First-principles data

crystal	system	theory	remark	areal density of contacts between aluminum in the film and strontium in the electrode [per nm²]	d_min(Al_film–Sr_electrode) [Å]	mean contact distance between the film's aluminum and the electrode's strontium atoms [Å]	areal density of contacts between scandium in the film and strontium in the electrode [per nm²]	d_min(Sc_film–Sr_electrode) [Å]	mean contact distance between the film's scandium and the electrode's strontium atoms [Å]
a shorted capacitor of wurtzite Al0.67Sc0.33N (0001) between SrO-ended SrNbO3(001) electrodes	8 cation planes thick, ordered alloy with zigzag chains of the rarer cation, cubic perovskite SrNbO3 strained to fit the film, abrupt single-domain model, at the interface that the polarization points away from	r²SCAN+rVV10	not checked against measurements; an electrode reconstructed	10.9	2.93	3.27	9.6	3.13	3.74